Calculated properties

Q: What does LDA on rescaled PBEsol geometries give for the step along [011] on the (100) surface of cubic Ir (iridium) (No. 225) (unreconstructed, one layer high, from the vicinal (5 -1 1) surface with terraces 6.8 Å wide) (remark: such dipoles came out smaller than the few measured ones)?
A: The electric dipole moment of one repeat length of step (positive for work function change ΔΦ < 0) is 0.106 D.

Task: estimate the LDA on rescaled PBEsol geometries result for the B step (close-packed, with a triangular microfacet) on the N-ended (111) surface of cubic TiN (titanium(III) nitride) (No. 225) (unreconstructed, one layer high, from the vicinal (331) surface with terraces 6.0 Å wide, second lowest-energy edge termination in PBEsol at midway chemical potentials, whose least coordinated atom is N with 2 neighbours, with 0.33 more N atoms per period than the crystal and its terraces would have) (remark: such dipoles came out smaller than the few measured ones).
Answer: electric dipole moment of one repeat length of step (positive for work function change ΔΦ < 0) -0.185 D

Q: What does LDA on rescaled PBEsol geometries give for the open step along [11-2] on the (111) surface of NiSi$_2$ (nickel disilicide) (fluorite structure, unreconstructed, terrace ending in a whole Si-Ni-Si layer, one layer high, from the vicinal (132) surface with terraces 7.6 Å wide, third lowest-energy edge termination in PBEsol at midway chemical potentials, whose least coordinated atom is Ni with 4 neighbours, with 1 fewer Si atom per period than the crystal and its terraces would have) (remark: rough, as it depends on the slab's thickness; such dipoles came out smaller than the few measured ones)?
A: The electric dipole moment of one repeat length of step (positive for work function change ΔΦ < 0) is -0.080 D.

Task: estimate the PBEsol result for the step along [01-1] (that of faces tilted towards (111)) on the (211) surface of cubic Mo (molybdenum) (No. 229) (unreconstructed, one layer high, from the vicinal (433) surface with terraces 6.3 Å wide) (remark: such dipoles came out smaller than the few measured ones).
Answer: electric dipole moment of one repeat length of step (positive for work function change ΔΦ < 0) 0.122 D

Q: What does LDA on rescaled PBEsol geometries give for the A step (close-packed, with a square microfacet) on the (111) surface of cubic Pt (platinum) (No. 225) (unreconstructed, one layer high, from the vicinal (557) surface with terraces 13.6 Å wide) (remark: rough, as it depends on the slab's thickness; such dipoles came out smaller than the few measured ones)?
A: The electric dipole moment of one repeat length of step (positive for work function change ΔΦ < 0) is 0.071 D.

Q: What does LDA on rescaled PBEsol geometries give for the step along [010] on the (100) surface of cubic Al (aluminium) (No. 225) (unreconstructed, one layer high, from the vicinal (301) surface with terraces 6.0 Å wide) (remark: rough, as it depends on the slab's thickness; such dipoles came out smaller than the few measured ones)?
A: The electric dipole moment of one repeat length of step (positive for work function change ΔΦ < 0) is 0.043 D.

Q: What does r2SCAN+rVV10 on rescaled PBEsol geometries give for the step along [1-11] on the (110) surface of MoSi$_2$ (moly disilicide) (C11b structure, unreconstructed, one layer high, from the vicinal (3 2 -1) surface with terraces 9.8 Å wide, second lowest-energy edge termination in PBEsol at midway chemical potentials, whose least coordinated atom is Si with 5 neighbours, with 1 more Si atom per period than the crystal and its terraces would have) (remark: such dipoles came out smaller than the few measured ones)?
A: The electric dipole moment of one repeat length of step (positive for work function change ΔΦ < 0) is -0.733 D.

Q: What does RPBE on rescaled PBEsol geometries give for the step along [1-10] on the (110) surface of W (Im-3m) (unreconstructed, one layer high, from the vicinal (5 5 -2) surface with terraces 7.9 Å wide) (remark: such dipoles came out smaller than the few measured ones)?
A: The electric dipole moment of one repeat length of step (positive for work function change ΔΦ < 0) is 0.446 D.

Q: What does PBEsol give for the open step along [1-100] on the (0001) surface of hexagonal Ru (elemental ruthenium) (No. 194) (unreconstructed, one layer high, from the vicinal (11-26) surface with terraces 4.0 Å wide, mean of two alternating steps) (remark: such dipoles came out smaller than the few measured ones)?
A: The electric dipole moment of one repeat length of step (positive for work function change ΔΦ < 0) is 0.360 D.

Q: What does r2SCAN+rVV10 on rescaled PBEsol geometries give for the step along [1-10] on the (110) surface of WSi$_2$ (tungsten silicide) (C11b structure, unreconstructed, one layer high, from the vicinal (3 3 -2) surface with terraces 11.7 Å wide, second lowest-energy edge termination in PBEsol at midway chemical potentials, whose least coordinated atom is Si with 5 neighbours, stoichiometric) (remark: such dipoles came out smaller than the few measured ones)?
A: The electric dipole moment of one repeat length of step (positive for work function change ΔΦ < 0) is -0.292 D.

Q: What does RPBE on rescaled PBEsol geometries give for the step along [1-12] on the (110) surface of cubic Cu (copper) (No. 225) (unreconstructed, one layer high, from the vicinal (7 5 -1) surface with terraces 6.2 Å wide) (remark: rough, as it depends on the slab's thickness; such dipoles came out smaller than the few measured ones)?
A: The electric dipole moment of one repeat length of step (positive for work function change ΔΦ < 0) is 0.021 D.

Q: What does r2SCAN+rVV10 on rescaled PBEsol geometries give for the step along [1-10] on the (110) surface of cubic NiAl (nickel monoaluminide) (No. 221) (unreconstructed, one layer high, from the vicinal (4 4 -1) surface with terraces 11.4 Å wide, second lowest-energy edge termination in PBEsol at midway chemical potentials, whose least coordinated atom is Ni with 7 neighbours, with 0.5 fewer Al atoms per period than the crystal and its terraces would have) (remark: such dipoles came out smaller than the few measured ones)?
A: The electric dipole moment of one repeat length of step (positive for work function change ΔΦ < 0) is 0.170 D.

Task: estimate the LDA on rescaled PBEsol geometries result for the step along [011] on the Al-ended (100) surface of cubic RuAl (ruthenium monoaluminide) (No. 221) (unreconstructed, one layer high, from the vicinal (3 -1 1) surface with terraces 6.3 Å wide, third lowest-energy edge termination in PBEsol at midway chemical potentials, whose least coordinated atom is Al with 7 neighbours, with 1 fewer Al atom per period than the crystal and its terraces would have) (remark: such dipoles came out smaller than the few measured ones).
Answer: electric dipole moment of one repeat length of step (positive for work function change ΔΦ < 0) -0.878 D

Task: estimate the RPBE on rescaled PBEsol geometries result for the close-packed steps (A and B in turn) on the (0001) surface of hexagonal Ti (titanium) (No. 194) (unreconstructed, one layer high, from the vicinal (01-14) surface with terraces 5.0 Å wide, mean of two alternating steps) (remark: such dipoles came out smaller than the few measured ones).
Answer: electric dipole moment of one repeat length of step (positive for work function change ΔΦ < 0) 0.342 D

Task: estimate the RPBE on rescaled PBEsol geometries result for the B step (close-packed, with a triangular microfacet) on the (111) surface of CoSi2 (fluorite structure, unreconstructed, terrace ending in a whole Si-Co-Si layer, one layer high, from the vicinal (553) surface with terraces 14.1 Å wide, lowest-energy edge termination in PBEsol at midway chemical potentials, whose least coordinated atom is Co with 6 neighbours, stoichiometric) (remark: rough, as it depends on the slab's thickness; such dipoles came out smaller than the few measured ones).
Answer: electric dipole moment of one repeat length of step (positive for work function change ΔΦ < 0) 0.155 D

Q: What does r2SCAN+rVV10 on rescaled PBEsol geometries give for the open step along [11-2] on the (111) surface of Al$_3$Sc (scandium trialuminide) (L12 structure, unreconstructed, one layer high, from the vicinal (243) surface with terraces 8.6 Å wide, second lowest-energy edge termination in PBEsol at midway chemical potentials, whose least coordinated atom is Al with 6 neighbours, with 0.33 fewer Sc atoms per period than the crystal and its terraces would have) (remark: such dipoles came out smaller than the few measured ones)?
A: The electric dipole moment of one repeat length of step (positive for work function change ΔΦ < 0) is -0.022 D.